With r2SCAN (VASP, relaxed), we obtain for S for Si in plane 3 (site 2, with 4 Si as neighbours) at a contact of amorphous Ti0.50Si0.50 on Si, sample 21 a segregation energy relative to the bulk of -1.33 eV, a change in n-type Schottky barrier height of -0.555 eV and an excess volume introduced by the dopant of -0.00499 Å^3.

With r2SCAN (our DFT code, unrelaxed), we obtain for Si0.5Ge0.5 contacted by amorphous Ti0.50(Si,Ge)0.50 (sample 1) with B in place of Ge at site 3 of plane 3 (neighboring atoms: 2 Ge, 2 Si) a segregation energy relative to the bulk of -0.32 eV and a change in n-type Schottky barrier height of 0.645 eV.

With HSE06 (VASP, unrelaxed, k points: 2), we obtain for the Si/amorphous Ti0.50Si0.50 interface (sample 26) with P in place of Si at site 2 of layer 2 (neighboring atoms: 1 Ti and 4 Si) a segregation energy relative to the bulk of -0.37 eV and a change in n-type Schottky barrier height of -0.142 eV.

Calculations on Si0.5Ge0.5 contacted by amorphous Ti0.50(Si,Ge)0.50 (sample 13) with Ga in place of Ge at site 3 of plane 5 (neighboring atoms: 1 Ge, 3 Si) with HSE06 + spin-orbit coupling yield a segregation energy relative to the bulk of -0.27 eV and a change in n-type Schottky barrier height of 0.701 eV.

With HSE06 + spin-orbit coupling, we obtain for the B-on-Si defect in atomic layer 4 (site 1, next to 4 Si atoms) of the Si/amorphous Ti0.50Si0.50 junction, sample 26 a segregation energy relative to the bulk of -1.00 eV and a change in n-type Schottky barrier height of 0.657 eV.

With r2SCAN (VASP, unrelaxed, cutoff ev: 450, datasets: semicore, k points: 2), we obtain for Ga for Si in the film (site 5, with 6 Ti and 3 Si as neighbours) at a contact of amorphous Ti0.50Si0.50 on Si, sample 2 a segregation energy relative to the bulk of -0.25 eV and a change in n-type Schottky barrier height of 0.013 eV.

Calculations on the phosphorus impurity in a cavity of the amorphous Ti0.50(Si,Ge)0.50 overlayer at its contact with the Si0.5Ge0.5 substrate (site 1, neighbouring 1 Ti, 2 Ge and 4 Si, sample 14) with r2SCAN (VASP, relaxed, force limit: 0.01) yield a segregation energy relative to the bulk of 1.02 eV, a change in n-type Schottky barrier height of 0.015 eV and an excess volume introduced by the dopant of 11.4 Å^3.

With HSE06 + spin-orbit coupling, we obtain for the Se-on-Si defect in atomic layer 2 (site 1, next to 4 Si atoms) of the Si/amorphous Ti0.50Si0.50 junction, sample 14 a segregation energy relative to the bulk of -1.83 eV and a change in n-type Schottky barrier height of -0.05 eV.

Calculations on the In-on-Si defect in atomic layer 4 (site 4, next to 4 Si atoms) of the Si/amorphous Ti0.50Si0.50 junction, sample 9 with HSE06 + spin-orbit coupling yield a segregation energy relative to the bulk of -1.18 eV and a change in n-type Schottky barrier height of 0.620 eV.

Calculations on the As-on-Si defect in atomic layer 4 (site 1, next to 4 Si atoms) of the Si/amorphous Co0.50Si0.50 junction, sample 1 with r2SCAN (our DFT code, on VASP's structure) yield a segregation energy relative to the bulk of -0.74 eV and a change in n-type Schottky barrier height of -0.520 eV.

Calculations on the As-on-Si defect in atomic layer 4 (site 1, next to 4 Si atoms) of the Si/amorphous Ti0.33Si0.67 junction, sample 3 with r2SCAN (our DFT code, on VASP's structure) yield a segregation energy relative to the bulk of -0.41 eV and a change in n-type Schottky barrier height of -0.910 eV.

With r2SCAN (VASP, unrelaxed, k points: 2, spin orbit: False), we obtain for Sn for Si in plane 2 (site 1, with 4 Si as neighbours) at a contact of amorphous Mo0.33Si0.67 on Si, sample 2 a segregation energy relative to the bulk of -0.07 eV and a change in n-type Schottky barrier height of -0.022 eV.

With HSE06 (VASP, unrelaxed), we obtain for substitutional Se on Si site 3 (2 Ge and 2 Si neighbours) in plane 4 of the a-Ti0.50(Si,Ge)0.50/Si0.5Ge0.5 contact (wide sample 3) a segregation energy relative to the bulk of -1.26 eV and a change in n-type Schottky barrier height of -0.621 eV.

Calculations on interstitial As in the amorphous film of an a-Ni0.50Si0.50/Si contact (site 2, 1 Ni and 6 Si neighbors, sample 3) with HSE06 + spin-orbit coupling yield a segregation energy relative to the bulk of 0.39 eV and a change in n-type Schottky barrier height of -0.311 eV.

Calculations on the P-on-Si defect in atomic layer 2 (site 1, next to 4 Si atoms) of the Si/amorphous Co0.50Si0.50 junction, sample 2 with HSE06 (our DFT code, unrelaxed, k points: 2) yield a segregation energy relative to the bulk of -0.95 eV and a change in n-type Schottky barrier height of -0.500 eV.

Calculations on Sb for Si in plane 1 (site 1, with 2 Pt and 2 Si as neighbours) at a contact of amorphous Pt0.50Si0.50 on Si, sample 2 with r2SCAN (our DFT code, on VASP's structure) yield a segregation energy relative to the bulk of -0.92 eV and a change in n-type Schottky barrier height of -0.153 eV.

With HSE06 + spin-orbit coupling, we obtain for Al for Si in plane 2 (site 1, with 2 Ge and 2 Si as neighbours) at a contact of amorphous Ti0.33(Si,Ge)0.67 on Si0.5Ge0.5, sample 3 a segregation energy relative to the bulk of -0.23 eV and a change in n-type Schottky barrier height of 0.411 eV.

With r2SCAN (our DFT code, on VASP's structure, k points: 4, spin orbit: False), we obtain for Sb for Si in plane 4 (site 1, with 4 Si as neighbours) at a contact of amorphous Mo0.33Si0.67 on Si, sample 2 a segregation energy relative to the bulk of -0.54 eV and a change in n-type Schottky barrier height of -0.807 eV.

Calculations on the As-doped a-Ti0.50(Si,Ge)0.50/Si0.5Ge0.5 contact (wide-cell sample 6, dopant on Ge site 6 in plane 4, with 2 Ge and 2 Si neighbors) with r2SCAN (VASP, unrelaxed, k points: 3) yield a segregation energy relative to the bulk of -0.61 eV and a change in n-type Schottky barrier height of -0.456 eV.

With r2SCAN (VASP, relaxed, k points: 4), we obtain for the S dopant occupying Si site 1 in layer 1 of an amorphous Ti0.50(Si,Ge)0.50 contact to Si0.5Ge0.5 (2 Ge and 2 Si nearest neighbors, sample 11) a segregation energy relative to the bulk of -1.46 eV, a change in n-type Schottky barrier height of -0.139 eV and an excess volume introduced by the dopant of -0.687 Å^3.

Calculations on Si0.5Ge0.5 contacted by amorphous Ti0.50(Si,Ge)0.50 (sample 10) with In in place of Ge at site 3 of plane 3 (neighboring atoms: 2 Ge, 2 Si) with r2SCAN (VASP, relaxed) yield a segregation energy relative to the bulk of -0.52 eV, a change in n-type Schottky barrier height of 0.319 eV and an excess volume introduced by the dopant of 0.401 Å^3.

Calculations on the Se-on-Si defect in atomic layer 1 (site 1, next to 4 Si atoms) of the Si/amorphous Ni0.50Si0.50 junction, sample 3 with r2SCAN (VASP, unrelaxed) yield a segregation energy relative to the bulk of -1.40 eV and a change in n-type Schottky barrier height of -0.789 eV.

With r2SCAN (VASP, relaxed), we obtain for the Sb-doped a-Ti0.50Si0.50/Si contact (wide-cell sample 6, dopant on Si site 6 in plane 4, with 4 Si neighbors) a segregation energy relative to the bulk of -0.46 eV, a change in n-type Schottky barrier height of -0.392 eV and an excess volume introduced by the dopant of 6.72 Å^3.

With r2SCAN (VASP, relaxed, cutoff ev: 500), we obtain for the C dopant occupying Si site 1 in layer 4 of an amorphous Ti0.62(Si,Ge)0.38 contact to Si0.5Ge0.5 (2 Ge and 2 Si nearest neighbors, sample 1) a segregation energy relative to the bulk of 0.03 eV, a change in n-type Schottky barrier height of -0.026 eV and an excess volume introduced by the dopant of -15.3 Å^3.

Calculations on the B-on-Si defect in atomic layer 2 (site 2, next to 4 Si atoms) of the Si/amorphous Ni0.50Si0.50 junction, sample 3 with HSE06 + spin-orbit coupling yield a segregation energy relative to the bulk of -0.3 eV and a change in n-type Schottky barrier height of 0.396 eV.

With r2SCAN (our DFT code, unrelaxed), we obtain for the Al-on-Si defect in atomic layer 2 (site 1, next to 4 Si atoms) of the Si/amorphous Ti0.33Si0.67 junction, sample 2 a segregation energy relative to the bulk of -0.21 eV and a change in n-type Schottky barrier height of 0.356 eV.

With r2SCAN (our DFT code, on VASP's structure, spin orbit: False), we obtain for interstitial Sn in the amorphous film of an a-Ti0.33Si0.67/Si contact (site 1, 2 Ti and 8 Si neighbors, sample 1) a segregation energy relative to the bulk of 1.25 eV and a change in n-type Schottky barrier height of -0.093 eV.

With r2SCAN (our DFT code, on VASP's structure), we obtain for the Al-on-Si defect in atomic layer 2 (site 3, next to 4 Si atoms) of the Si/amorphous Zr0.50Si0.50 junction, sample 1 a segregation energy relative to the bulk of -0.58 eV and a change in n-type Schottky barrier height of 0.271 eV.